Calculated properties

crystal & functional & remark & result \\
\hline
GdInO3 (10-10) [P63cm] grown on As2Se3 (010) [P21/c] & r2SCAN+rVV10 with HSE06 band edges & 4f levels left out & valence offset (film less substrate) -0.71 eV; conduction offset (film less substrate) 0.86 eV \\
Ru2B3 on AlGaAs2(001) & r2SCAN with HSE06 band edges & this method failed its lab check & electron barrier 0.82 eV; hole barrier 0.92 eV \\
NbCr2 on 6H-SiC(0001) & r2SCAN with HSE06 band edges & this method failed its lab check & electron barrier 0.98 eV; hole barrier 1.93 eV \\
Cr(110) on B-ended HfB2(0001) (aluminium diboride structure) & r2SCAN+rVV10 & - & work of separation 5.52 J/m²; work of adhesion (at most twice the metal's surface energy) 5.52 J/m²; contact angle 40 degrees; spacing 1.74 Å \\
P-4m2 AlInAs2(100) [zincblende (110)] on Fd-3m Ge(110) & r2SCAN+rVV10 with HSE06 band edges & not checked against measurements & valence offset (film less substrate) -0.82 eV; conduction offset (film less substrate) -0.09 eV \\
In2Ge2O7 (010) [C2/m] grown on Ca2ZnN2 (001) [I4/mmm] & r2SCAN+rVV10 with HSE06 band edges & - & valence offset (film less substrate) -3.48 eV; conduction offset (film less substrate) -1.20 eV \\
ZrSi2 on c-BN(001) & r2SCAN with HSE06 band edges & this method failed its lab check & electron barrier 3.04 eV; hole barrier 2.74 eV \\
Nb3In on amorphous HfO2 & r2SCAN & a learned potential made the glass & work function of the parted electrode 3.935 eV; unrelaxed work of separation 1.665 J/m² \\